formula; symmetry; case; theory; calculated largest gap near EF [eV]; calculated energy of the lowest unoccupied state relative to the highest occupied state [eV]
Sr2FeAs2O6; C2/m; neutral Sr vacancy, 33-atom cell; r²SCAN; 1.148; 0.155